{"compound": "Na5PS", "space_group": "P4/mmm", "method": "hybrid DFT (HSE06)", "calculated bandgap [eV]": 1.3}
{"compound": "ZrGa2", "space_group": "P6/mmm, hexagonal", "method": "DFT (r2SCAN)", "calculated bandgap [eV]": 0.0}
{"compound": "anti-Ruddlesden–Popper Ca4Bi2O", "system": "+6.75% [001]/[110] shear strain", "method": "PBE0", "calculated bandgap [eV]": 1.9}
{"compound": "TiGeO4", "space_group": "I-4m2, tetragonal", "system": "superlattice period 1 + 1", "method": "evGW0@r2SCAN", "calculated bandgap [eV]": 4.8}
{"compound": "HfRhPtAl", "space_group": "I-4m2, tetragonal", "method": "DFT-PBEsol", "calculated bandgap [eV]": 0.0}
{"compound": "SrNiCuGa", "space_group": "R3m", "method": "SCAN", "calculated bandgap [eV]": 0.0}
{"compound": "Hf2ReS3Te3", "space_group": "P3m1", "method": "DFT (LDA)", "calculated bandgap [eV]": 0.0}
{"compound": "SrMgZn2Si2", "space_group": "P-3m1, trigonal", "method": "optB86b-vdW", "calculated bandgap [eV]": 0.0}
{"compound": "SrLaAg2As2", "space_group": "P-3m1, trigonal", "system": "in the SrLaAg2Sb2 lattice", "method": "hybrid DFT (HSE06)", "calculated bandgap [eV]": 0.0}
{"compound": "InSBr", "space_group": "Pmn2_1, orthorhombic", "method": "HSE06+D3", "calculated bandgap [eV]": 2.8}
{"compound": "LuAl2N3", "space_group": "Imm2, orthorhombic", "method": "HSEsol", "calculated bandgap [eV]": 3.2}
{"compound": "CsInS2", "space_group": "C2/c", "method": "DD-r2SCANH+SOC", "calculated bandgap [eV]": 4.6}